First-principles data

TaMoC2 (P-6m2), at 3 GPa | DFT-PBEsol | lattice constant a 2.982 Å | lattice constant c 5.388 Å | density 12.05 g/cm³ | mean distance to the nearest neighbour 2.171 Å | mean distance from the Mo site to its 6 nearest neighbours 2.155 Å